DFT results

## O dangling bond (backed by one Hf) near the interface of amorphous HfO2 on monolayer MoS2, within non-crystalline HfO2, 2.0 Å from interface no. 1
HISS results
remark: one site in one model; shallow levels aren't counted
energetically favored charge state with EF at the top of the valence band of monolayer MoS2: 1 e
energetically most favourable defect charge with the Fermi level at the CB edge of a single MoS2 layer: -1 e